r²SCAN run on lanthanum copper tin sulfide (La3CuSnS7) (P63), (0001) surface, terminated by a half layer of S, with S beneath and, on the other side, terminated by a half layer of S, with Cu beneath finished: surface energy γ̄ (mean of top and bottom surfaces) = 0.67 J/m², average isotropic surface stress (positive = tensile) = 0.6 N/m
r²SCAN run on Pu-Pt-In compound Pu2Pt2In (P4/mbm), (110) surface, terminated by 2 In, with Pu beneath and, on the other side, Pu-terminated, with Pt beneath finished: surface energy γ̄ (mean of top and bottom surfaces) = 1.30 J/m², average isotropic surface stress (positive = tensile) = 0.9 N/m
r2SCAN+rVV10 run on La6Ir2TeSe3 (001) (C2/m), Te-terminated, with La beneath and, on the other side, La-terminated, with Se beneath finished: surface energy γ̄ (mean of top and bottom surfaces) = 1.02 J/m², average isotropic surface stress (positive = tensile) = 0.4 N/m
r²SCAN run on Ca-Pd-Ga compound Ca4PdGa3 (Pmm2), (001) surface, Ca-terminated, with Ga, Ga, Ca and Ca beneath and, on the other side, Ca-terminated, with Pd beneath finished: surface energy γ̄ (mean of top and bottom surfaces) = 0.52 J/m², average isotropic surface stress (positive = tensile) = 0.8 N/m
r2SCAN+rVV10 run on La4GeAsSe2 (10-1) (P2/m), La2GeSe-terminated, with La2AsSe beneath and, on the other side, La2AsSe-terminated, with La2GeSe beneath finished: surface energy γ̄ (mean of top and bottom surfaces) = 0.78 J/m², average isotropic surface stress (positive = tensile) = 0.9 N/m
r²SCAN run on LaPt2Zn3 (P6/mmm), (10-10) surface, ending in Pt over 2 Zn and, on the other side, ending in LaZn over Pt finished: surface energy γ̄ (mean of top and bottom surfaces) = 1.22 J/m², average isotropic surface stress (positive = tensile) = 0.5 N/m
r²SCAN run on Ca-Rh-Pt-Zn compound Ca2RhPtZn (Imm2), (110) surface, Zn-terminated, with Ca beneath and, on the other side, Ca-terminated, with RhPt beneath finished: surface energy γ̄ (mean of top and bottom surfaces) = 1.13 J/m², average isotropic surface stress (positive = tensile) = 1.7 N/m
r2SCAN+U run on CeB2O4Cl (P-1), (011) surface, ending in O over BO finished: surface energy γ̄ (mean of top and bottom surfaces) = 0.49 J/m², occupied surface-state energy relative to the VBM = 0.54 eV, average isotropic surface stress (positive = tensile) = -0.4 N/m
r²SCAN run on Gd-Au-Sn compound GdAuSn (P63mc), (10-12) surface, terminated by a half layer of Au, with Sn beneath finished: surface energy γ̄ (mean of top and bottom surfaces) = 1.10 J/m², average isotropic surface stress (positive = tensile) = 0.8 N/m
r²SCAN run on Li3HoSb2 (P-3m1), (01-11) surface, ending in Li over Li and Sb and, on the other side, ending in Li over Sb finished: surface energy γ̄ (mean of top and bottom surfaces) = 0.64 J/m², average isotropic surface stress (positive = tensile) = 0.6 N/m
r²SCAN run on Ti-Ru-Zn compound Ti3Ru4Zn (R-3m), (01-12) surface, terminated by a half layer of Ru, with 2 Ti beneath and, on the other side, terminated by a half layer of Ru, with TiZn beneath finished: surface energy γ̄ (mean of top and bottom surfaces) = 2.78 J/m², average isotropic surface stress (positive = tensile) = 2.0 N/m
r2SCAN+U run on SrLaMnTaO6 (Pc), (10-1) surface, ending in O over O finished: surface energy γ̄ (mean of top and bottom surfaces) = 1.23 J/m², average isotropic surface stress (positive = tensile) = 1.1 N/m
r²SCAN run on ruthenium niobium oxide (RuNbO4) (I41md), (101) surface, O-terminated, with RuO2 beneath and, on the other side, Ru-terminated, with O beneath finished: surface energy γ̄ (mean of top and bottom surfaces) = 1.68 J/m², average isotropic surface stress (positive = tensile) = 0.1 N/m
r²SCAN run on Y3Ga5O12 garnet (100), terminated by a half layer of YGa, with 2 O beneath finished: surface energy γ̄ (mean of top and bottom surfaces) = 1.67 J/m², occupied surface-state energy relative to the VBM = 1.42 eV, empty surface state depth below EC = 1.85 eV, average isotropic surface stress (positive = tensile) = 1.2 N/m
r2SCAN+rVV10 run on CdInPS (01-18) (R3m), CdInPS-terminated, with CdInPS beneath finished: surface energy γ̄ (mean of top and bottom surfaces) = 0.71 J/m², average isotropic surface stress (positive = tensile) = 0.4 N/m
r²SCAN run on Cd2SnGeP4 (I-4), (101) surface, ending in half a plane of P over Cd, P and Sn and, on the other side, ending in half a plane of P over Cd finished: surface energy γ̄ (mean of top and bottom surfaces) = 0.81 J/m², occupied surface-state energy relative to the VBM = 0.20 eV, empty surface state depth below EC = 0.37 eV, average isotropic surface stress (positive = tensile) = 1.3 N/m
r²SCAN run on Ba-Au compound BaAu5 (P6/mmm), (0001) surface, BaAu2-terminated, with 3 Au beneath and, on the other side, terminated by 3 Au, with BaAu2 beneath finished: surface energy γ̄ (mean of top and bottom surfaces) = 0.89 J/m², average isotropic surface stress (positive = tensile) = 1.6 N/m
r²SCAN run on tungsten boride (W3B2) (P4/mbm), (110) surface, W-terminated, with 2 W beneath and, on the other side, B-terminated, with W2B2 beneath finished: surface energy γ̄ (mean of top and bottom surfaces) = 3.24 J/m², average isotropic surface stress (positive = tensile) = 5.3 N/m
r²SCAN run on AgGeSiP3 (11-1) (Cm), terminated by 2 P, with P beneath and, on the other side, AgGeSi-terminated, with P beneath finished: surface energy γ̄ (mean of top and bottom surfaces) = 0.53 J/m², average isotropic surface stress (positive = tensile) = 1.5 N/m
r²SCAN run on TbCo2B2 (I4/mmm), (001) surface, ending in B over 2 Co and, on the other side, ending in Tb over B finished: surface energy γ̄ (mean of top and bottom surfaces) = 2.02 J/m², average isotropic surface stress (positive = tensile) = -0.1 N/m
r²SCAN run on SrGa2 (P6/mmm), (0001) surface, ending in Sr over 2 Ga and, on the other side, ending in 2 Ga over Sr finished: surface energy γ̄ (mean of top and bottom surfaces) = 1.08 J/m², average isotropic surface stress (positive = tensile) = -0.6 N/m
r2SCAN+U run on SnVO4 (Cmmm), (110) surface, ending in O over V and, on the other side, ending in O over Sn finished: surface energy γ̄ (mean of top and bottom surfaces) = 1.33 J/m², occupied surface-state energy relative to the VBM = 0.16 eV, average isotropic surface stress (positive = tensile) = 1.5 N/m
r²SCAN run on low-temperature Mn4Al11 (100), Al-terminated, with Al and 2 Al beneath and, on the other side, Al-terminated, with 2 Al beneath finished: surface energy γ̄ (mean of top and bottom surfaces) = 1.54 J/m², average isotropic surface stress (positive = tensile) = 0.4 N/m
r²SCAN run on ThRu4P12 (Im-3), (211) surface, ending in P over ThRu2 and, on the other side, ending in P over P, P, P and Ru2P2 finished: surface energy γ̄ (mean of top and bottom surfaces) = 1.82 J/m², average isotropic surface stress (positive = tensile) = 0.3 N/m